An In atom (bonded to 5 O; 3.93 Å from the defect) at an O vacancy (charge +2; the missing O was bonded to 1 In, 1 Ga and 1 Zn; nearest metals Ga at 1.7 Å, Zn at 2.4 Å, In at 2.9 Å, Zn at 3.1 Å and In at 3.6 Å) in amorphous InGaZnO$_4$ quenched at 270 K/ps was studied in r2SCAN (remark: such values missed their lab check, which had only other elements; a learned potential made the glass; the structure isn't a minimum in HSE06), where its quadrupole coupling constant C_Q of ¹¹⁵In equals -207 MHz and its asymmetry parameter of the nuclear quadrupole interaction equals 0.57.